Simulation summary

According to r2SCAN, a (01-15)-oriented ilmenite nickel titanium trioxide surface has a specific surface energy of 1.22 J/m².
According to Boltzmann equation in the hybrid HSE06, Rb2SiS3 in C2/m has a relative coherence contribution to the lattice thermal conductivity at 300 K (BTE, HSE06) of 28.17 %, a ratio of largest to smallest principal lattice thermal conductivity at 300 K from the phonon Boltzmann equation at the HSE06 level of 1.27, a smallest principal value of the lattice thermal conductivity tensor at 300 K (HSE06) of 0.419 W/(m·K), an average phonon broadening relative to mode frequency at 300 K from the BTE with the HSE06 hybrid functional of 7.47 % and an average lattice thermal conductivity at 300 K from the Boltzmann transport equation (HSE06) of 0.49 W/(m·K).
According to r2SCAN, beta-SrGe(PO4)2 has a modulus of rigidity of 60 GPa and a Young's modulus (Y) of 147 GPa.
According to r2SCAN, Sr2Sc2Sn2O in I4/mmm has a modulus of rigidity of 40 GPa and a Young's modulus (Y) of 97 GPa.
At the r2SCAN level, HfPd6Sn in Fm-3m shows a formation enthalpy of -0.67 eV atom⁻¹.
At the r2SCAN level, BaAu2SiSe4 in I222 shows a formation enthalpy of -0.87 eV atom⁻¹.
At the DD-r²SCANH with spin-orbit coupling level, NbBO4 in I4_1/amd shows a calculated Eg of 4.76 eV.
According to r²SCAN, with independent particles, TiWRe in Cmcm has an Im(ñ) of the film at 248 nm of 3.78 and a film n at 248 nm of 2.79.
According to r2SCAN, ScPO4 in C2221 has a maximum phonon frequency ω_max at the Gamma point (no NAC) of 1208 cm-1, an intensity of the strongest IR band in the 770–1250 cm⁻¹ region relative to the total IR intensity at all frequencies of 27 %, a maximum IR mode intensity (770–1250 cm⁻¹) of 1849 km/mol per formula unit, a volume-normalized sum of IR mode intensities from 770 to 1250 cm⁻¹ of 42.89 km/mol per Å³ and a frequency of the strongest IR mode between 770 and 1250 cm⁻¹ of 1031 cm-1.
According to HSE06, YTi2O5 in Pmn21 (remark: without scattering by spins, k-mesh untested) has a lattice contribution to the a-axis thermal conductivity at 300 K (HSE06 + BTE) of 6.42 W/(m·K), a phononic thermal conductivity κph parallel to the crystallographic b axis at 300 K from the BTE at the HSE06 level of 4.34 W/(m·K), a c-axis κl at T = 300 K obtained by solving the BTE at the HSE06 level of 3.97 W/(m·K), an orientation-averaged phonon thermal conductivity at 300 K excluding phonon-isotope scattering (BTE with the HSE06 hybrid functional) of 4.93 W/(m·K) and a lattice thermal conductivity (LTC) along the highest-LTC direction, HSE06-BTE, 300 K of 6.42 W/(m·K).
At the r²SCAN+D4 level, Ga2AlTe3 in C2/m shows a min. optical phonon freq. (Γ point) of 42 cm-1, a max. Gamma-point phonon frequency (incl. LO/TO splitting) of 383 cm-1 and a maximum principal static relative permittivity of 11.42.
According to isotropic Eliashberg theory in r²SCAN, Sr8PdN4 in R-3m has an isotropic Migdal–Eliashberg critical temperature of 0.0 K.